optB88-vdW//rev-vdW-DF2 gives bond scission in MoO(HCl)(NH)Cl* to give MoO(NH)Cl* and HCl* on a β-Mo₂N(001) slab terminated by Mo and N atoms (remark: the same calculation in rev-vdW-DF2 missed its lab check) an activation energy from the adsorbed reactant of 0.12 eV.
RPBE//rev-vdW-DF2 gives the surface reaction C₂H₅_ads → CH₃_ads + CH₂_ads on Al₃Ta(110), Al termination an activation energy from the adsorbed reactant of 2.10 eV.
RPBE//rev-vdW-DF2 predicts that the decomposition of surface-bound CH₃C(C)CC(CH₃)CHO to surface-bound CH₃C(C)CC(CH₃)CO and hydrogen adatom on Ru(101̄1) has an activation energy from the adsorbed reactant of 0.16 eV.
r2SCAN+rVV10//rev-vdW-DF2 predicts that the decomposition of surface-bound CH₂OH to surface-bound HCHO and hydrogen adatom on Cu(111) (remark: the same calculation in rev-vdW-DF2 missed its lab check) has an activation energy from the adsorbed reactant of 1.10 eV.
optB88-vdW//rev-vdW-DF2 predicts that the reaction Mo(N(CH3)2)* → Mo(CH3NCH2)* + H* on Mo(321) (remark: the same calculation in rev-vdW-DF2 missed its lab check) has an activation energy from the adsorbed reactant of 0.48 eV.
RPBE//rev-vdW-DF2 gives scission of surface-bound CH₂CCH into surface-bound CH₂C and CH on the Al termination of θ-CuAl₂(001) an activation energy from the adsorbed reactant of 1.73 eV.
optB88-vdW//rev-vdW-DF2 gives the decomposition of surface-bound CCHCHCHCO to surface-bound CCHCCHCO and hydrogen adatom on Co(0001) (remark: the same calculation in rev-vdW-DF2 missed its lab check) an activation energy from the adsorbed reactant of 0.67 eV.
rev-vdW-DF2 gives the surface reaction Al(N(CH₃)₂)(acac)(ads) → Al(acac)(ads) + N(CH₃)₂(ads) on the Al/Ni termination of NiAl(110) (acac: acetylacetonate) (remark: this method missed its lab check) an activation energy from the adsorbed reactant of 1.20 eV.
optB88-vdW//rev-vdW-DF2 predicts that the reaction Co(CH2CHCH2)* → Co(CH2CHCH)* + H* on Al/Co-terminated CoAl(110) (remark: the same calculation in rev-vdW-DF2 missed its lab check; the program warned about an electronic state) has an activation energy from the adsorbed reactant of 0.62 eV.
rev-vdW-DF2 predicts that bond scission in CNH₂* to give NH₂* and a carbon adatom on the Al-terminated (110) facet of γ-TiAl (remark: this method missed its lab check) has an activation energy from the adsorbed reactant of 0.68 eV.
r2SCAN+rVV10//rev-vdW-DF2 gives cleavage of hydrogen from surface-bound CH₃NH, with CH₂NH and H both staying adsorbed, on RuAl(100) terminated by aluminum (remark: the same calculation in rev-vdW-DF2 missed its lab check) an activation energy from the adsorbed reactant of 1.46 eV.
r2SCAN+rVV10//rev-vdW-DF2 predicts that the CCC_ads → C2_ads + C_ads step on Si-terminated TiSi₂(111) with the C54 structure (remark: the same calculation in rev-vdW-DF2 missed its lab check; the surface itself rearranges) has an activation energy from the adsorbed reactant of 1.28 eV.
r2SCAN+rVV10//rev-vdW-DF2 gives the reaction AlClI3* → AlClI2* + I* on Al/Ir-terminated IrAl(110) (remark: the same calculation in rev-vdW-DF2 missed its lab check; a bond is so stretched that an adsorbate may be little more than its pieces; the saddle has no imaginary mode on a rigid slab; further bonds break past the saddle) an activation energy from the adsorbed reactant of 0.04 eV.
RPBE//rev-vdW-DF2 predicts that the dissociation of adsorbed SiHI into adsorbed SiI and H on the Ni/Si-terminated NiSi(111) surface (remark: the saddle has no imaginary mode on a rigid slab) has an activation energy from the adsorbed reactant of 0.45 eV.
RPBE//rev-vdW-DF2 predicts that the decomposition of surface-bound POF₃ to surface-bound PF₂O and fluorine adatom on Ir(111) (remark: the reactant is unbound in this method, so this means little) has an activation energy from the adsorbed reactant of 0.39 eV.
RPBE//rev-vdW-DF2 predicts that splitting of chemisorbed CH₂CH into adsorbed CH₂C and a hydrogen adatom on Si-terminated WSi₂(112) with the tetragonal structure (remark: the barrier may be too low, as DFT didn't follow the whole path) has an activation energy from the adsorbed reactant of 1.04 eV.
rev-vdW-DF2 gives the fragmentation of the cyclic adsorbate C(CH₂CH₃)(SiH₃)CHCHCHCH into ethyl-Cp and SiH₃ adspecies on the silicon-terminated (111) facet of CoSi₂ (remark: this method missed its lab check) an activation energy from the adsorbed reactant of 0.72 eV and a TS energy vs. gas-phase reactant of 0.12 eV.
RPBE//rev-vdW-DF2 gives the reaction ScCp2* → Sc(cyclo[CCHCHCHCH])(Cp)* + H* on Al/Sc-terminated Al3Sc(111) an activation energy from the adsorbed reactant of 0.93 eV.
optB88-vdW//rev-vdW-DF2 gives the reaction CH3CHCH* → CH3CCH* + H* on Si-terminated TaSi2(10-12) (remark: the same calculation in rev-vdW-DF2 missed its lab check) an activation energy from the adsorbed reactant of 0.72 eV.
r2SCAN+rVV10//rev-vdW-DF2 gives the bond scission of adsorbed SiCl₂CH₃ that gives CH₃* and SiCl₂* on Si-terminated MoSi₂(112) with the tetragonal crystal structure (remark: the same calculation in rev-vdW-DF2 missed its lab check; only an estimate, as no saddle converged) an activation energy from the adsorbed reactant of 1.05 eV.
RPBE//rev-vdW-DF2 gives Ti(CH₃CH(CH₃)O)(NH₂)(ad) → Ti(NH₂)(ad) + CH₃CH(CH₃)O(ad) on TiN(100) (N/Ti termination) (remark: the saddle has no imaginary mode on a rigid slab) an activation energy from the adsorbed reactant of 2.27 eV.
r2SCAN+rVV10//rev-vdW-DF2 gives cyclo[CH₂CH₂CH₂CH₂CH₂]_ads → cyclo[CH₂CH₂CH₂CH₂CH]_ads + H_ads at the Co/Si-terminated CoSi(100) surface (remark: the same calculation in rev-vdW-DF2 missed its lab check; the slab's lower magnetic state isn't used) an activation energy from the adsorbed reactant of 0.68 eV and a TS energy vs. gas-phase reactant of -0.02 eV.
optB88-vdW//rev-vdW-DF2 predicts that CH₃NH₂(a) → CH₃(a) + NH₂(a), RhAl(110), Al/Rh termination (remark: the same calculation in rev-vdW-DF2 missed its lab check) has an activation energy from the adsorbed reactant of 2.03 eV and a TS energy vs. gas-phase reactant of 0.92 eV.
rev-vdW-DF2 gives the reaction Ta((CH3)3CN)* → TaN* + CH3C(CH3)CH3* on N-terminated ε-TaN(10-11) (remark: this method missed its lab check; a lower path, on which other bonds change too, may exist; the barrier may be too low, as DFT didn't follow the whole path) an activation energy from the adsorbed reactant of 1.22 eV.